DFT results

Within HSEsol, a neutral V-on-Al antisite in Zr2V3Al (R-3m) (24-atom cell) is found to have a density of states within about 0.4 eV of the Fermi level of 1.016 states/eV per atom.
Ruthenium incorporated on the tantalum sublattice in beta-lithium orthotantalate (C2/c, #15) (sublattice concentration 1/4) was studied in HSE06 (remark: doubtful: differences from other cells or methods may come from unequal k-meshes, smearings or other settings), where its largest spin moment on one atom equals 1.734 μB.
Within r2SCAN, antimony incorporated on the palladium sublattice in trigonal palladium ditelluride (P-3m1, #164) (sublattice concentration 1/9) (remark: doubtful) is found to have a density of states within about 0.4 eV of the Fermi level of 0.445 states/eV per atom.
A neutral O vacancy (site 4 of 4) in MgCdZn6O8 (P3m1) (32-atom cell, from the pure elements) was studied in MACE-MPA-0 (machine-learned potential), where its formation energy equals 3.83 eV.
Neutral antisite silver on the rubidium sublattice in cubic Rb2AgCoCl6 (Fm-3m, #225) (40-atom supercell) was studied in DD-r²SCANH (remark: doubtful: the k-points may have missed a band edge, or a crossing of bands), where its theoretical widest gap near the Fermi level equals 3.044 eV and its theoretical gap between filled and empty levels equals 3.044 eV.
Bismuth incorporated on the sulfur sublattice (site 4 of 4) in triclinic Cd4HgS4Se (P1, #1) (sublattice concentration 1/12) was studied in PET-OMat-S (machine-learned potential), where its substitution energy equals 2.03 eV.
trigonal Pd2Cu7(11-20) surface (P-31m, #162) (slab thickness = 6.8 Å) was studied in PBEsol, where its work function equals 4.81 eV.
Within revTPSS, tetragonal hafnium germanate (I41/amd, #141) is found to have a hole mass (harmonic mean over directions) of 2.310 m_e.
Within WC, Li substituting for Sc in rock-salt ScS (Fm-3m) (25% Li) is found to have a density of states within about 0.4 eV of the Fermi level of 0.292 states/eV per atom.
Within PBEsol, the neutral copper vacancy in cubic AgCu4Sn (F-43m, #216) (24-atom simulation cell, with respect to the elemental phases) is found to have a formation energy of 0.92 eV.
orthorhombic Ti5Si(100) surface (Cmmm, #65) (slab thickness = 9.8 Å) was studied in LDA (remark: doubtful: it includes the strain energy of another functional's geometry), where its surface energy equals 1.98 J/m².
Within PBEsol, tetragonal YAg8(110) surface (I4/mmm, #139) (slab thickness = 12.4 Å) is found to have a density of states within about 0.2 eV of the Fermi level of 0.474 states/eV per atom.